First-principles data

An O atom (neighbours In at 2.02 Å (which has 4 O), In at 2.10 Å (5 O), In at 2.12 Å (6 O); 3.16 Å from the defect) at an O vacancy (charge +2; the missing O was bonded to 2 In and 1 Ga; nearest metals Ga at 2.1 Å, In at 2.5 Å, In at 2.7 Å, In at 3.1 Å and In at 3.2 Å) in indium gallium oxide (amorphous, 3 In per 1 Ga) was studied in HSE06 on r2SCAN geometries (remark: such values missed their lab check; a learned potential made the glass), where its ¹⁷O C_Q equals 3.63 MHz and its η (EFG) equals 0.70. Ta at a Sc site of the [1-10] Σ3 (112) symmetric tilt grain boundary in ordered L1_2 Al3Sc (areal solute density 1/1.64 nm⁻²) was studied in RPBE (remark: not checked against measurements; the cut leaves faces that lie above the crystal's plain ones), where its change in Griffith work of interfacial separation per solute atom (Rice-Wang, negative if embrittling), solute kept at the site where cleavage finds it equals 0.99 eV. A surface Hf atom (bonded to 6 O, and to S of the adsorbate; 1.1 Å below the adsorbate-free surface's top heavy atom) beside intact adsorbed H2S on hydroxyl-covered monoclinic HfO2(001) with a bridging OH density of 7.6 × 10¹⁴ cm⁻² (surface coverage 0.95 nm⁻²) was studied in r2SCAN+rVV10, where its shortest Hf-O bond distance equals 1.99 Å, its longest Hf–O bond length equals 2.24 Å and its substrate–adsorbate bond distance d(Hf–S) equals 2.87 Å. Within PBEsol, the band of the O-H stretch of hydrogen-bonded OH bonded to two Zr (the lower in wavenumber of 2 such; one mode per cell) at the reacting site after the step O-H* + MoO2Cl2 → O-MoO2Cl* + HCl on hydroxylated monoclinic ZrO2(001) slab carrying 7.5 bridging OH groups per square nanometer (A_cell = 1.1 nm²) (remark: the product may have lower forms) is found to have an avg. bond length (stretching bonds) of 1.021 Å. CHF3 on the clean TiN(111) surface, Ti-terminated (adsorbed without dissociation, 1.08/nm²) was studied in rev-vdW-DF2, where its shortest bond length between an F atom of the adsorbate and an Ti atom of the surface equals 2.44 Å. Hf migration by the vacancy mechanism in theta-Al2O3 (C2/m) (path: the lowest for long-range travel along one line, on Al's site, paired with a vacancy of Al, charge -2) was studied in r²SCAN (remark: a rival form or path lies close; not checked against measurements), where its pressure derivative of the migration barrier, dE_m/dP equals 0.0 Å³, its dE_m/dε for in-plane biaxial strain, (001) plane (ε > 0 in tension) equals 58 meV/% and its strain coefficient of the migration energy under uniaxial tension along [100] equals 5 meV/%. A ruthenium-on-titanium substitution in tetragonal strontium titanate (I4/mcm, no. 140) (charge -1, spin 1/2, about C4h symmetry, nucleus: O with 1 Ti at 1.84 Å, 1 Ru at 2.03 Å and 4 Sr at 2.75 to 2.78 Å, 2.03 Å from the atom with the most spin, mean of 2 alike) was studied in r2SCAN on HSE06 geometries (remark: some of the distortion may be the host's own), where its quadrupolar coupling constant χ of oxygen-17 equals -2.80 MHz and its local spin population from Voronoi analysis equals 0.000 electrons. An arsenic-on-gallium substitution in zinc blende gallium phosphide (F-43m, no. 216) (total magnetic moment 0 μB for q = +2 and 1 μB for q = +1) was studied in r²SCAN (remark: the same atoms are lower as another defect; this method missed its lab check), where its (2+/+) thermodynamic transition level above the valence band edge equals 0.43 eV and its (2+/+) thermodynamic transition level below the conduction band edge equals 1.42 eV. Within r2SCAN on HSE06 geometries, C on O's site next to Fe on Ga's site in β-Ga2O3 (C2/m) (charge +3, spin 2, on the Ga site with 6 O at a mean 2.00 Å and the O site with 3 Ga at a mean 1.87 Å, about Cs symmetry) is found to have a summed spin population Σρ(C) of -0.01 electrons, a summed spin population Σρ(Fe) of 3.58 electrons, a summed spin population Σρ(Ga) of 0.05 electrons and a summed spin population Σρ(O) of 0.38 electrons. Within rev-vdW-DF2, CH3C(CH)OH on Al/Ru-terminated RuAl(110) is found to have a length of the O–H bond in the adsorbed state of 0.99 Å. the polar Pca2₁ phase of HfO2 with 6.25 cat.% La and compensating vacancies on 1.56% of O sites (biaxially strained (-3%) (111) film, single Hf30La2O63 SQS, coherent polarization reversal, O-crossing path through Pbcm (cation planes traversed)) was studied in r²SCAN (remark: the same calculation in r2SCAN+rVV10 missed its lab check; real films switch at far lower fields), where its Ec (intrinsic, max. path slope, forward) equals 15.3 MV/cm and its intrinsic switching field from the maximum slope of the energy path, backward equals 16.9 MV/cm. a ferroelectric Pca2_1 HfO2(001) film sandwiched between Rh(110) electrodes under short-circuit conditions (8 cation planes thick, fcc Rh strained to fit the film, abrupt single-domain model, polarization counted from cubic fluorite, polarized from bottom to top, with one O moved from the film's outermost layer into the electrode at the top interface, one per 79 Å², neutral cell) was studied in r2SCAN+rVV10 (remark: not checked against measurements), where its excess Bader electron count due to the defect, summed over the bottom electrode's own atoms equals 0.04, its electron donation from the defect to the top electrode (TE) atoms by Bader partitioning equals -0.13, its net Bader charge of the moved O equals -0.84 e and its d_pen of the moved O past the electrode's first metal plane equals 0.90 Å. Within RPBE//r2SCAN+rVV10, the reaction NH3(g) + CH3* → NH2* + CH4(g) (exchange with a surface group; the molecule's H atom bonds to the surface group's C atom, and the rest of the molecule stays on the surface) at a surface Ga atom on otherwise clean GaN(10-10), one Sc in the nearest like top site (not bonded to the site) (adjacent N-H group, surface supercell of 1.32 nm²) (remark: not checked against measurements) is found to have a precursor-state adsorption energy before reaction (negative = bound) of -0.95 eV, an energy of the separated products relative to the separated reactants of -1.05 eV, an energy of the adsorbed products relative to the separated reactants, before desorption of -1.00 eV and an energy required to desorb the gaseous product of -0.05 eV. Within PBEsol on r2SCAN geometries, a chromium-on-silicon substitution in NbSi2 (niobium disilicide) (P6_222, no. 180) (Δμi ≤ 0 and vacancy E_f ≥ 0 as the only bounds on the rich limits, no limits from other compounds) (remark: not checked against measurements) is found to have a defect formation energy of dissolved Cr, Nb-rich chemical potentials, bulk Cr reference of 1.34 eV and a defect formation energy of dissolved Cr, Si-rich chemical potentials, bulk Cr reference of 2.33 eV. the gas-phase dissociative electron attachment e⁻ + SbCl2(NEt2) → SbCl2 + NEt2⁻ was studied in ωB97M-V//ωB97X-D3(BJ) (remark: not checked against measurements), where its Eth (thermochemical, 0 K) equals 1.69 eV. Within HSE06, F-doped amorphous Ga-Zn-O (one F_O, Ga:Zn = 1:1) (O site originally coordinated by two Ga at 1.86 and 1.87 Å and one Zn at 1.93 Å) (remark: a learned potential made the glass; not checked against measurements; one site in one model) is found to have a reaction energy Er for occupying the vacant O site from ½F2 (charge state going from 0 to +1, electron chemical potential at the CBM, negative if downhill) of -3.71 eV and a reaction energy Er for occupying the vacant O site from ½F2 (charge state going from +2 to +1, electron chemical potential at the CBM, negative if downhill) of -5.01 eV. The band of the Mo-O stretch of O bonded to C and three Mo (the higher in wavenumber of 2 such; one mode per cell) at the reacting site before the step OMe* + H* → MeOH (earlier: MeOH dissociates at a bond to H) on bare Mo(110) (1.1 nm² cell) was studied in rev-vdW-DF2 (remark: such values missed their lab check in r2SCAN+rVV10), where its harmonic wavenumber equals 383 cm⁻¹. Within LAK on r2SCAN geometries, V-doped SiGe (F-43m, 7.3×10²⁰ cm⁻³, 3.12% of Ge sites substituted) (periodically doped ordered alloy, neutral impurities, r2SCAN cell parameters from before doping, excluding SOC) (remark: not checked against measurements) is found to have a theoretical energy gap of the pure host crystal of 1.112 eV. a single Y adatom on clean MgO(100) was studied in r2SCAN+rVV10 (remark: this method missed its lab check on metal adatoms), where its Ead, free-atom reference (negative for exothermic adsorption) equals -1.827 eV. Within r²SCAN, a Zn atom (bonded to 3 O; to 4 O without the defect; 2.47 Å from the defect) at an O vacancy (charge 0; the missing O was bonded to 4 Zn; nearest metals Zn at 1.5 Å, Zn at 1.8 Å, Zn at 1.9 Å, Zn at 2.5 Å and Zn at 3.3 Å) in gallium zinc oxide (amorphous, 1 Ga per 5 Zn) (remark: such values missed their lab check; a learned potential made the glass) is found to have a QCC C_Q for Zn-67 of 43.5 MHz and a η (EFG) of 0.52. An O atom (bonded to 1 In, 1 Ga and 2 Zn; 3.67 Å from the defect) at interstitial H (charge -1; as a hydroxyl; nearest metals Zn at 2.4 Å, Zn at 2.5 Å, Ga at 2.9 Å, Ga at 3.2 Å and In at 3.3 Å) in amorphous In-Ga-Zn-O (In:Ga:Zn = 3:1:2) was studied in r²SCAN (remark: not checked against measurements; a learned potential made the glass; it may ionize in a larger cell; metals trap two of the electrons, and in HSE06 such forms are almost never as stable as charge +1; includes a lasting rearrangement of the glass; without the cell's charged background, about 0.2 eV higher per unit of positive charge; with the core hole its sign may differ), where its O 1s XPS binding energy shift (initial-state approximation) referenced to the mean of all O sites in the defect-free film equals 0.38 eV and its change in the atom's initial-state O 1s binding energy on introducing the defect equals -0.21 eV. Within r2SCAN+rVV10, wurtzite AlN with P on 4.17% of the anion sites (stress-free, Al48P2N46 cell, lowest unconstrained path found for polarization reversal in 48 formula units) (remark: not checked against measurements) is found to have a ferroelectric switching barrier of 93.5 meV per formula unit. the reaction Rh(CH2CHCH2)(CO)2* → Rh(CH2CHCH2)(CO)* + CO* on Rh(211) precovered with 7.5 CO per nm² (1.07 nm² cell) was studied in harmonic transition-state theory on optB88-vdW//rev-vdW-DF2 (remark: the same calculation in rev-vdW-DF2 missed its lab check on clean surfaces' barriers; may be too fast, as any rise to the separated fragments isn't counted), where its log10(reaction probability per collision from the gas) at 300 °C, site blocking by the layer ignored equals 0.0. the reaction Ir(MeCp)(cod)* → Ir(cyclo[CCH2CH2CHCHCH2CH2CH])(MeCp)* + H* on Ir(111) precovered with 5.6 CO per nm² (1.61 nm² cell, cod: 1,5-cyclooctadiene) was studied in rev-vdW-DF2 (remark: this method missed its lab check on clean surfaces' barriers; the clean surface's value is doubtful), where its ETS(covered) − ETS(clean), both relative to the gas phase equals 0.53 eV.